Calculated properties

Ba3GeBr2 [Immm] by r2SCAN+rVV10 -> formation energy per atom -1.62 eV atom⁻¹
GaTa3 [Pm-3n], no spin by DFT (r2SCAN) -> formation energy per atom -0.13 eV atom⁻¹
zirconium(I) iodide (ZrI) [P-3m1] by rev-vdW-DF2 -> formation energy per atom -0.55 eV atom⁻¹
InBiBr6 [R-3] by r2SCAN+rVV10 -> formation energy per atom -0.86 eV atom⁻¹
PdNiAc2 [C2/m] by DFT (r2SCAN) -> formation energy per atom -0.50 eV atom⁻¹
GaAu2Ba2P [P-6m2] by DFT (r2SCAN) -> formation energy per atom -0.84 eV atom⁻¹
Rh2TaB2 [Cc] by DFT (r2SCAN) -> formation energy per atom -0.62 eV atom⁻¹
monoclinic GaInO3 by hybrid DFT (HSE06) -> formation energy per atom -1.80 eV atom⁻¹
Sn2ThO6 [P-31m] by DFT (r2SCAN) -> formation energy per atom -2.57 eV atom⁻¹
Nb2BaO5 [Pmma] by DFT (r2SCAN) -> formation energy per atom -2.98 eV atom⁻¹
chromium diphosphide (CrP2) [I4/mcm], no spin by DFT (r2SCAN) -> formation energy per atom -0.10 eV atom⁻¹
lead chlorobromide (PbBrCl) [Pnma] by r2SCAN+rVV10 -> formation energy per atom -1.28 eV atom⁻¹